At the PBEsol+D3 level, monoclinic Ga<sub>4</sub>AlN<sub>3</sub>P<sub>2</sub> (space group C2) shows a reciprocal of the direction-averaged inverse hole effective mass of 0.337 m0.

At the PBEsol level, tetragonal FrInO<sub>2</sub> (space group I-42d) shows a reciprocal of the direction-averaged inverse hole effective mass of 2.911 m0, a VRH shear modulus G of 16.81 GPa, a VRH-averaged elastic modulus E of 45.25 GPa, an elastic constant C<sub>11</sub> of 100.7 GPa and an elastic constant C<sub>12</sub> of 36.19 GPa.

According to r²SCAN+D3(BJ), Ga2TeS (space group C2/m) has a reciprocal of the direction-averaged inverse hole effective mass of 0.342 m0.

At the PBEsol level, monoclinic ordered Cs<sub>1.5</sub>Rb<sub>0.25</sub>K<sub>0.25</sub>AuP (space group Cm) shows a reciprocal of the direction-averaged inverse hole effective mass of 1.084 m0, a VRH shear modulus G of 7.00 GPa, a VRH-averaged elastic modulus E of 18.77 GPa, a highest zone-center phonon frequency of the computed cell of 305.0 cm-1, an alloy formation enthalpy from the Pm parent compounds Cs<sub>3</sub>KAu<sub>2</sub>P<sub>2</sub> and Cs<sub>3</sub>RbAu<sub>2</sub>P<sub>2</sub> of -0.174 meV/atom and a Poisson's ratio (Voigt–Reuss–Hill average) of 0.342.